bixbyite indium(III) oxide [Ia-3], defect pair of an In monovacancy and a N dopant on an O site, charge 0, spin 1, on the In site with 6 O at a mean 2.19 Å, about C1 symmetry, nucleus: In with 5 O at 2.13 to 2.17 Å and 1 N at 2.50 Å, 2.5 Å from the atom with the most spin
functional: DD-PBE0 on HSE06 geometries
quadrupole coupling eQVzz/h of ¹¹⁵In: 198 MHz
net spin on the atom (in its Voronoi cell): 0.031 electrons